Calculated properties

compound  space group  theory  result
Li6Ho(BO3)3  P21/c  r2SCAN  average Bader charge of Li 0.90 e; average Bader charge of Ho 2.25 e; average Bader charge of B 2.40 e; average Bader charge of O -1.65 e
FeMg₄O₅  No. 2  r²SCAN+U  average Bader charge of Mg 1.75 e; average Bader charge of Fe 1.40 e; average Bader charge of O -1.68 e
InAg₂AcF₈  No. 10  r2SCAN  average Bader charge of Ag 0.81 e; average Bader charge of In 2.20 e; average Bader charge of Ac 2.49 e; average Bader charge of F -0.79 e
InRh₂Sc₆  No. 71  r2SCAN  average Bader charge of Sc 1.22 e; average Bader charge of Rh -2.52 e; average Bader charge of In -2.29 e
AlPt₄Y  No. 65  r2SCAN  average Bader charge of Y 1.92 e; average Bader charge of Pt -1.01 e; average Bader charge of Al 2.13 e
Co₂Ti₂Mg  No. 127  r2SCAN  average Bader charge of Mg 1.48 e; average Bader charge of Ti 1.18 e; average Bader charge of Co -1.92 e
shimazakiite-4O (Ca₂B₂O₅)  -  r2SCAN  average Bader charge of Ca 1.63 e; average Bader charge of B 2.41 e; average Bader charge of O -1.62 e
In₃AgPt₂La₃  No. 189  r2SCAN  average Bader charge of La 1.50 e; average Bader charge of Pt -1.62 e; average Bader charge of Ag -0.81 e; average Bader charge of In -0.14 e
C₆H₆IN  No. 145  r²SCAN+rVV10  average Bader charge of C 0.01 e; average Bader charge of H 0.18 e; average Bader charge of N -1.25 e; average Bader charge of I 0.08 e
Pt₂NiZnO₆  No. 65  r²SCAN+U  average Bader charge of Zn 1.38 e; average Bader charge of Ni 1.09 e; average Bader charge of Pt 1.63 e; average Bader charge of O -0.95 e
Ru₂SmSi₂  No. 139  r2SCAN  average Bader charge of Sm 1.66 e; average Bader charge of Ru -1.07 e; average Bader charge of Si 0.24 e
A15 Nb3Al  Pm-3n  r2SCAN  average Bader charge of Nb 0.08 e; average Bader charge of Al -0.24 e